DFT results

Br in place of one Si atom 2.1 Å below the Sc-terminated ScSi(010) surface, axes c < a < b by BEEF-vdW on rescaled rev-vdW-DF2 geometries (remark: the same calculation in rev-vdW-DF2 missed its lab check on pure metals) -> substitution energy (Br taken from gaseous HBr minus ½ H2, Si returned to solid Si) 1.28 eV, segregation energy (from the like site 5.4 Å deep, negative if this site is favored) -0.38 eV
moly disilicide (MoSi2) in I4/mmm, no. 139, C11b structure, in compression along [001], other stresses relaxed by r²SCAN (remark: past the first instability in r2SCAN) -> strain energy (at 30% compressive strain) 4274.2 meV/atom